DFT results

r2SCAN meta-GGA gives Mo3Co3Ag (space group R3m, no. 160) (at a pressure of 8 GPa) a density of states within about 0.2 eV of the Fermi level of 0.718 states/eV per atom, a spin polarisation near the Fermi level of -10.85 % and a largest spin moment on one atom of 1.588 μB. r2SCAN-L predicts that Mn3B4 (space group Immm, no. 71) (-1.6% equibiaxial strain in (100)) has a density of states within about 0.2 eV of the Fermi level of 0.494 states/eV per atom, a spin polarisation near the Fermi level of 13.99 % and a largest spin moment on one atom of 1.994 μB. When unstrained Mn3B4 (orthorhombic, Immm) is measured, the ordered moment is 0.44 μB (for Mn, 4.2 K, Mn II site). HSE12s predicts that ReAu3Cu (space group C2/c, no. 15) ((100) in-plane biaxial strain of -3%, no out-of-plane cell relaxation) has a density of states within about 0.2 eV of the Fermi level of 0.245 states/eV per atom, a spin polarisation near the Fermi level of 29.16 % and a largest spin moment on one atom of 2.199 μB. HSE06 hybrid DFT gives Ta3MoCo2Cu2 (space group P4mm) a density of states within about 0.2 eV of the Fermi level of 0.422 states/eV per atom, a spin polarisation near the Fermi level of -2.03 %, an elastic constant C11 of 303.5 GPa, an elastic constant C12 of 83.98 GPa, an elastic constant C13 of 137.0 GPa and an elastic constant C33 of 294.8 GPa.